First-principles data

transition-state theory on rev-vdW-DF2//r2SCAN+rVV10 run on amorphous SiO2 film surface with an areal OH density of 4.1/nm², RuO4 adsorbed on a full inhibitor layer of octylphosphonic acid (bound by OctPO3H2 + OH* → PC8H18O3* + H2O; 4.1 per nm²), less one molecule per cell,, 1.45 nm² supercell, gas pressure 10 Pa (remark: not checked against measurements; one patch of a glass that a learned potential made; the reference layer relaxed to a lower form; the slab has a lower form; with estimated vibrations) finished: log10(θ) at adsorption-desorption equilibrium for the intact molecule, 250 °C, reactions ignored = -7.7